First-principles data

Task: estimate the r2SCAN meta-GGA result for the (110) surface of Fe5Al3 (Im-3m).
Answer: surface energy per unit area 1.9 J/m^2

Task: estimate the r2SCAN meta-GGA result for the (102) facet of CuFe₂InSe₄ (I4̄2m).
Answer: surface energy per unit area 0.4 J/m^2